With DFT (r2SCAN), we obtain for CoSi2 (space group Fm-3m) (fluorite-type structure, in shear on (001) along [100], other stresses relaxed) (remark: past the first instability in r2SCAN) a length of the most stretched Si–Si bond at 10.5% shear strain of 2.931 Å, a length of the most stretched Si–Si bond at 14% shear strain of 3.043 Å, a length of the most stretched Si–Si bond at 15.8% shear strain of 3.094 Å, a length of the most stretched Si–Si bond at 17.5% shear strain of 3.138 Å, a length of the most stretched Si–Si bond at 21% shear strain of 3.202 Å and a length of the most stretched Si–Si bond at 24.5% shear strain of 3.256 Å.
With DFT (r2SCAN), we obtain for Si (space group Fd3̄m) ([100] tensile test under a steady hydrostatic tensile preload of 2 GPa, otherwise free to deform, stress and strain zeroed after preloading) a spacing of the Si-Si neighbours stretched most by the load at 12.5% strain in tension of 2.442 Å, a spacing of the Si-Si neighbours stretched most by the load at 15% strain in tension of 2.461 Å, a spacing of the Si-Si neighbours stretched most by the load at 17.5% strain in tension of 2.480 Å, a spacing of the Si-Si neighbours stretched most by the load at 20% strain in tension of 2.501 Å, a spacing of the Si-Si neighbours stretched most by the load at 22.5% strain in tension of 2.522 Å and a spacing of the Si-Si neighbours stretched most by the load at 25% strain in tension of 2.542 Å.